* the reaction HI* → H* + I* on Ru(0001) precovered with 1.9 (MeCp) per nm², 1.59 nm² cell: optB88-vdW//rev-vdW-DF2 (remark: the same calculation in rev-vdW-DF2 missed its lab check on clean surfaces' barriers) transition-state energy relative to the adsorbed reactant 0.21 eV, reverse barrier height, Eb,rev, from products at infinite separation on the surface 2.56 eV
* α-cristobalite SiO2(101) with 4.9 single silanols per nm², gain peak (mostly the O-H stretch of hydrogen-bonded OH bonded to Si; the higher in wavenumber of 2 such) in the infrared difference spectrum (after less before, reacting groups only, field normal to the surface, 20 cm-1 line width) of the step O-SiMe3* + SiH2(NEt2)2 → O-SiH2(NEt2)* + SiMe3(NEt2) (earlier: SiMe3(NMe2) binds at O-H and loses NMe2 as HNMe2), 1.6 nm² cell: r2SCAN+rVV10 (remark: not checked against measurements; the product may have lower forms) increase in infrared intensity per cell (equivalent single line of the same height) 20 km/mol
* HCOOH adsorbed on Mo(110) precovered with 2.7 CH2CHCH2 per nm², 1.12 nm² cell: rev-vdW-DF2 ΔΦ_ads -0.14 eV
* Br adsorbed on clean W(110), coverage 1.2 nm⁻², surface unit cell of 0.85 nm²: rev-vdW-DF2//r2SCAN+rVV10 (remark: r2SCAN+rVV10 missed its lab check on level shifts) vacuum level relative to the Fermi level 4.74 eV, ΔΦ relative to the unmodified surface -0.26 eV
* GaP, point defect Cu_{Ga}, charge 0, spin 1, about C3v symmetry, nucleus: Ga with 4 P at 2.34 to 2.37 Å, 3.8 Å from the atom with the most spin, mean of 3 alike: PBEsol on HSE06 geometries (remark: sensitive to the k-mesh; rough, as it's sensitive to the k-mesh; the isotropic part lacks core polarization) gallium-69 contact hyperfine constant 5.28 MHz, Ga-69 dipolar hyperfine constant A_dip (A∥ = A_iso + 2A_dip) 2.22 MHz
* Pca21-phase ZrO₂ doped with 6.25% Al and 3.12% Si (cation-site basis) and containing 1.56% compensating O vacancies (O-site basis), 0 GPa, one Zr₂₉Al₂SiO₆₃ quasirandom supercell, spatially uniform +P to −P switching, tetragonal pathway: HSE06 on r2SCAN+rVV10 geometries (remark: not checked against measurements; the polar phase is strongly distorted; the reversed state isn't stable) energy barrier to attain the tetragonal phase 3.8 meV per formula unit
* h-BN (P63/mmc), B on N's site next to N on B's site, at the measured lattice, charge +1, spin 1/2, about Cs symmetry, nucleus: N with 1 N at 1.34 Å and 2 B at 1.38 to 1.55 Å, part of the defect, 1.34 Å from the atom with the most spin: hybrid DFT (HSE06) spin-up minus spin-down p occupation in the atom's PAW sphere 0.213 electrons
* AuAl₂ (Fm3̄m), point defect Sᵢ, most stable, S-for-Au kick-out, S surrounded by 4 Al, host Au relaxed off lattice sites, reservoir S₂(g): RPBE on rescaled r2SCAN geometries (remark: not checked against measurements; the lowest interstitial has a host atom off its site, which may take a high barrier to reach; in the undisturbed crystal it would dissolve less, bind to vacancies more strongly and perhaps move faster) heat of solution without zero-point correction 1.39 eV, solution energy including r2SCAN zero-point energy 1.40 eV
* Ni(001)/P4mm-PbZr₀.₅Ti₀.₅O₃(001)/Ni(001) junction in short circuit, 17 cation planes thick, ending in (Zr,Ti)O2, ordered alloy, fcc Ni strained to fit the film, abrupt single-domain model, at the interface that the polarization points toward: r2SCAN+rVV10 (remark: not checked against measurements) number of contacts per unit area between film O and electrode Ni atoms 12.6 per nm², closest O(film)···Ni(electrode) contact 2.05 Å, average length of interfacial contacts between O atoms of the film and Ni atoms of the electrode 2.05 Å, number of contacts per unit area between film Zr and electrode Ni atoms 15.7 per nm², closest Zr(film)···Ni(electrode) contact 2.33 Å, average length of interfacial contacts between Zr atoms of the film and Ni atoms of the electrode 2.86 Å
* MgO, point defect B_{Mg}, N↑ − N↓ equivalent to 1 μB at q = 0 and 0 μB at q = -1: HISS (remark: a lower electronic state was found; such values missed their lab check) E_opt (vertical), electron photoionization to the conduction band from charge -1 3.90 eV, Eem for hole capture at q = -1 (vertical, if radiative) 3.91 eV
* (110) MgF₂, ligand transfer F* + AlCl2(CH3) → Cl* + AlFCl(CH3), which hands Cl to a top Mg atom (originally bonded to 5 F), surface unit cell of 1.58 nm²: rev-vdW-DF2//r2SCAN+rVV10 (remark: not checked against measurements; the ligand ends on another atom) ΔEr from the lowest-energy bound state found to the separated products 2.19 eV
* adsorbate-free GaAs(110) at an in-plane lattice strain of −3.0%, neutral Al atom on Ga's site, surface cell area 1.27 nm²: ωB97M-V//r2SCAN+rVV10 (remark: r2SCAN+rVV10 missed its lab check) E_seg(6→surface), negative = favourable 0.21 eV, E_seg (layer 6 → layer 2), negative if favorable -0.03 eV, segregation energy, 6th atomic layer → 3rd atomic layer (negative = favourable) 0.01 eV, fourth-layer segregation energy, referenced to the sixth layer, negative if favourable 0.00 eV
* single magnesium adatom at a close-packed step of Ta(110): r2SCAN+rVV10 (remark: the slab's magnetism may be an artefact) total-energy difference, adatom at the base of the step minus adatom on the terrace -0.459 eV
* bare Ir(111), ordered monolayer of the carboxylic acid C12H24O3 (R-COOH → RCOO* + ½ H2, R = 11-hydroxyundecyl), 3.93 molecules per nm², 1 per cell: optB88-vdW on rev-vdW-DF2 geometries (remark: not checked against measurements; a thicker slab probably binds a little more strongly) reaction energy per molecule relative to the uncoated surface and gas-phase molecules (negative = favorable) -2.13 eV
* amorphous In-Zn oxide (In:Zn = 1:1), O atom (bonded to 3 In and 1 Zn; 3.05 Å from the defect) at an O vacancy (charge 0; the missing O was bonded to 2 In and 2 Zn; nearest metals Zn at 1.7 Å, In at 1.8 Å, In at 2.1 Å, Zn at 2.3 Å and Zn at 3.0 Å): DFT (r2SCAN) (remark: not checked against measurements; a learned potential made the glass; with the core hole its sign may differ) O 1s binding energy shift without final-state effects, relative to the O average in the defect-free film 0.09 eV, O 1s binding energy shift in the initial-state approximation, relative to the same atom without the defect 0.13 eV
* single Al adatom on bare rutile TiO2(110): r2SCAN+rVV10 (remark: this method missed its lab check on barriers; the adatom is metastable, as it's lower once it enters or rearranges the surface; may depend on the cell and k-mesh; depends on the slab's thickness) hopping diffusion barrier E_hop along the lowest-barrier direction 0.728 eV, hopping diffusion barrier along the second easiest direction 2.158 eV
* hydroxylated monoclinic ZrO2(-111), with 4.5 bridging OH per nm², surface O atom (bonded to Zr, and to Zr of the adsorbate; 0.6 Å above the adsorbate-free surface's top heavy atom) beside the adsorbed product of the step O-H* + O-Zr(NMe2)3* → (O)2Zr(NMe2)2* + HNMe2 (earlier: Zr(NMe2)4 binds at O-H and loses NMe2 as HNMe2), coverage 0.75 per nm²: HSE06 ΔSCF on r2SCAN+rVV10 geometries (remark: its lab check passed, but had no case like this; the product may have lower forms) EB(O 1s) (adsorbate-free surface E_vac = 0, calibrated to one experimental line) 533.57 eV, O 1s BE shift from the substrate signal -1.07 eV
* Al impurity at a coherent Ir(111)–Ru(0001) interface, 0.77 nm² of interface per solute atom, supercell with 1:1 surface cells, rotation angle 0°, in-plane strains in Ru of 0.5% and 0.5%: DFT (r2SCAN) (remark: not checked against measurements; an idealized interface, with no sites tried inside the Ru; the conductor would break within itself first) ΔE_seg^s, bulk Ir substitutional site → Ir fracture surface (negative if segregation is favored) -0.36 eV
* gaseous MnH(CO), name: carbonylhydridomanganese: binary-encounter-Bethe (BEB) theory on G0W0 levels//ωB97X-D3(BJ) (remark: not checked against measurements) maximum total electron-impact ionization cross section 7.67 Å², electron ionization (EI) cross-section peak energy 86 eV
* Re (P63/mmc), free-standing 0.89 nm thick (0001) film, 4 atomic layers, 300 K, current along [1-100]: DFT (r2SCAN) (remark: not checked against measurements) width-normalized ballistic conductance 12.6 G₀/nm, ballistic conductance per unit area 1.10 ×10¹⁵ S/m², area-normalized ballistic conductance relative to bulk 0.986, fraction of bulk conductivity at the same constant scattering time 1.22
* GaN, point defect Pb_{Ga}, defects of charge -1 at 1×10²⁰ cm⁻³, no scattering by free electrons or holes, mean over crystal directions: PBEsol (partly with r2SCAN force constants) + T-matrix and Boltzmann transport (remark: the same calculation in r2SCAN missed its lab check on dopants that give free carriers; the defect's scattering is probably a little low) lattice thermal conductivity suppression (1 − κL/κL,0) at 300 K 68 %, defect contribution to the thermal resistivity at 300 K 9.4 m K/kW
* single N atom on CoAl(110) (Al/Co termination) with 14.3 preadsorbed Al per nm², 0.91 nm² surface supercell: optB88-vdW//rev-vdW-DF2 (remark: the same calculation in rev-vdW-DF2 missed its lab check on clean surfaces; the surface itself rearranges) ΔEf [NH₃(g)/H₂(g) reference] -1.18 eV, change in adsorbate binding energy from the clean surface (positive = weakened, negative = strengthened) -1.19 eV
* reaction Si₃H₈* → SiH₃SiHSiH₃* + H* on Ru/Si-terminated CsCl-type RuSi(110) precovered with 7.2 Cl per nm², 0.97 nm² surface supercell: RPBE//rev-vdW-DF2 (remark: the surface itself rearranges; the layer rearranges into a higher form than its reference, and a lower one may exist; an adsorbate has partly split; an adsorbed state may be short-lived; the barrier may be too high, as the path starts above the reactants' lowest state) reverse barrier height, Eb,rev, from products at infinite separation on the surface 0.89 eV
* interstitial H in the near-interface region of a pseudomorphic Al₀.₅Ga₀.₅N/GaN(0001) heterostructure, 2.7 Å into the GaN from interface 1, the Ga face, (0001), of GaN against Al0.5Ga0.5N, bonded to 1 N at charge +1, bonded to 3 Ga at charge -1, Fermi level at the VBM of GaN, against H2 molecules: DFT (r2SCAN) (remark: one site in one model; not checked against measurements) formation energy, charge state 0 2.93 eV, formation energy, charge state -1 4.42 eV